At the hybrid DFT (HSE06) level, Al on Si's site next to interstitial C in diamond cubic Si (space group Fd-3m) (charge 0, spin 1/2, about C2v symmetry, nucleus: Si with 3 Si at 2.33 to 2.34 Å and 1 Al at 2.35 Å, 3.51 Å from the atom with the most spin, mean of 2 alike) (remark: the isotropic part lacks core polarization) shows an isotropic hyperfine constant a(²⁹Si) of -37.5 MHz and an axial spin-dipolar term b of the ²⁹Si A-tensor (A∥ = a_iso + 2b) of -5.07 MHz.